formula	case	theory	remark	E_vac − E_CBM [eV]
HfZrSe4	sheet, +0.8% biaxial strain in its plane	r2SCAN meta-GGA	-	5.1
Ga4SeS3	nanosheet, -1.6% uniaxial strain in its plane, at right angles to a shortest lattice vector	r2SCAN meta-GGA	doubtful	3.6
BiSbTe3	sheet	DFT (PBEsol)	-	4.4
ZrHf2S6	nanosheet	optB86b-vdW	-	5.3